TiN (Fm-3m), free-standing 1.8 nm thick (110) film, 12 atomic layers | RPBE on rescaled r2SCAN geometries (remark: functionals differ widely on its moments) | density of states at the Fermi level 0.497 states/(eV atom)
dissociation of adsorbed O2 into 2 adsorbed O atoms on Rh(111) at an O precoverage of 11.9 nm⁻², 1.01 nm² of surface per periodic cell | rev-vdW-DF2 (remark: this method missed its lab check on clean surfaces' barriers; any barrier to entering the layer is left out) | energy of the transition state relative to the gas-phase reactant 0.05 eV
Nb5Te4 (I4/m, no. 87), at the r2SCAN equilibrium geometry | LAK | product ρλ of resistivity and mean free path (constant mean free path, along a) 29.7 ×10⁻¹⁶ Ω m² | product ρλ of resistivity and mean free path (constant mean free path, along c) 16.3 ×10⁻¹⁶ Ω m² | product ρλ of resistivity and mean free path (constant mean free path, from the conductivity's mean over directions) 23.3 ×10⁻¹⁶ Ω m²
amorphous In-Ga-Zn oxide (In:Ga:Zn = 3:1:1), In atom (bonded to 5 O and 1 H; to 6 O without the defect; 1.85 Å from the defect) at an O vacancy holding one H (charge -1; as H on metal; the missing O was bonded to 2 In and 2 Zn; nearest metals Ga at 1.6 Å, In at 1.6 Å, Zn at 2.1 Å, Ga at 3.2 Å and Zn at 3.4 Å) | r²SCAN (remark: not checked against measurements; a learned potential made the glass; it may ionize in a larger cell; metals trap two of the electrons, and in HSE06 such forms are almost never as stable as charge +1; without the cell's charged background, about 0.2 eV higher per unit of positive charge; with the core hole its sign may differ) | initial-state In 1s binding-energy shift (relative to its element's mean in the defect-free film) -0.15 eV | initial-state In 1s binding-energy shift (relative to the same atom without the defect) -0.14 eV
amorphous HfO2, reaction Hf-O + HBr → Hf-Br + H-O of one molecule with one Hf-O bond, at one 2.26 Å bond picked as typical, with the attacked Hf bonded to 7 O, and the leaving O to 4 Hf at angles of 103°, 114° and 137° to the bond | PBE0-D3(BJ) on r2SCAN+rVV10 geometries (remark: the same calculation in r2SCAN+rVV10 missed its lab check on reaction energies; a learned potential made the glass; other bonds change too; the search is unsure in glasses with a metal; the molecule falls apart with no barrier; includes a lasting rearrangement of the glass) | reaction energy (from the free gas and the empty glass, negative if favourable) 2.34 eV
bare Cu(111), bis(cyclopentadienyl)ruthenium adsorbed on a full inhibitor layer of acetic acid (bound by AcOH → C2H3O2* + ½ H2; 6.7 per nm²), less one molecule per cell,, 1.48 nm² cell | optB88-vdW//r2SCAN+rVV10 (remark: not checked against measurements) | molecular adsorption energy (negative if bound) -0.74 eV
α-cristobalite SiO2(101) with 4.9 single silanols per nm², Y atom (in Cl3H2HfO2Y; bonded to 2 O, and to 4 O of the surface) of the adsorbed product of the step Y-O-H* + HfCl4 → Y-O-HfCl3* + HCl (earlier: YCp3 binds at O-H and loses Cp as CpH, then H2O replaces the grafted group's Cp with OH, releasing CpH (twice)), coverage 0.61 per nm² | PBEsol ΔSCF on r2SCAN+rVV10 geometries (remark: its lab check passed, but had no case like this; one OH had gained or lost an atom beforehand, which the equation doesn't show; its calibration, in a metal, may not carry over; the product may have lower forms; less sure for a transition metal in a compound) | core-level Y 3d5/2 binding energy (from the vacuum level of the adsorbate-free surface, calibrated to one measured line) 163.30 eV
reaction 3 Rh(Me-amd)(CO)2(g) + 4/3 Si3H8(g) → Rh3Si4(s) + 3/2 CH3CHNCH3(g) + 3/2 CH3NCCH2(g) + 3 HCN(g) + 6 CO(g) + 25/3 H2(g), Me-amd: N,N'-dimethylacetamidinate | r2SCAN+rVV10//rev-vdW-DF2 (remark: this method missed its lab check, putting depositions too far uphill) | electronic reaction energy 6.31 eV | reaction free energy with each gas at 1 bar (200 °C) -5.12 eV | reaction free energy with each gas at 1 bar (300 °C) -7.16 eV | reaction free energy with each gas at 1 bar (400 °C) -9.21 eV
InP(110) + 4.1 H/nm² (adsorbed on the bare surface), removal of one surface atom as InH(g), simulation cell with a 1.47 nm² cross-section parallel to the surface | r2SCAN+rVV10 (remark: not checked against measurements; an upper bound) | removal energy (at the easiest site found, with any ligands taken from the surface) 4.16 eV
a 3-atom Mo cluster on monolayer 1T-HfS2, unreacted with the surface | rev-vdW-DF2 (remark: the same calculation in r2SCAN+rVV10 missed its lab check; rests on an intact structure that is metastable against reacting with the surface) | energy of the heaped or upright form less the flat-lying form -0.28 eV
the Σ21 (111) twist grain boundary in diamond-cubic Si | HSE06 (remark: not checked against measurements) | grain boundary energy 0.604 J/m²
reduced-density amorphous InGaZnO4 (ρ = 4.75 g cm⁻³), In atom (bonded to 5 O; 3.66 Å from the defect) at an O vacancy holding one H (charge -1; as H on metal; the missing O was bonded to 2 In and 1 Ga; nearest metals Ga at 1.7 Å, In at 2.6 Å, Ga at 3.2 Å, Zn at 3.3 Å and In at 3.5 Å) | HSE06 on r2SCAN geometries (remark: such values missed their lab check, which had only other elements; a learned potential made the glass; it may ionize in a larger cell; metals trap two of the electrons, and in HSE06 such forms are almost never as stable as charge +1) | quadrupole coupling C_Q of ¹¹⁵In -258 MHz
W-site Pt in free-standing 2H-WSe2 single layer | r2SCAN+rVV10 (remark: not checked against measurements) | formation energy when neutral (from fcc Pt and bcc W) 3.56 eV
gas-phase dissociation MoCpCl(CO) → MoCl(CO) + Cp | ωB97M-V//ωB97X-D3(BJ) (remark: not checked against measurements) | bond dissociation energy at 0 K 3.76 eV
In-Ga-O in the amorphous phase (In:Ga at. ratio 1:1), In atom (bonded to 5 O; to 6 O without the defect; 2.03 Å from the defect) at an O vacancy (charge 0; the missing O was bonded to 2 In and 1 Ga; nearest metals Ga at 1.7 Å, In at 1.9 Å, In at 2.0 Å, Ga at 3.7 Å and In at 3.7 Å) | HSE06 on r2SCAN geometries (remark: such values missed their lab check, which had only other elements; a learned potential made the glass; the structure isn't a minimum in HSE06) | quadrupole coupling C_Q of ¹¹⁵In 69 MHz
polar o-HfO2 with 3.12% of the cations replaced by Ca and 1.56% of the O sites left vacant as compensation, (111) film, -3% biaxial strain, Hf31CaO63 SQS cell, single domain, axis 1 = long axis, axis 3 ∥ P (fluorite reference) | r2SCAN+rVV10 (remark: not checked against measurements) | elastic constant C44 96 GPa | elastic constant C55 99 GPa | elastic constant C66 137 GPa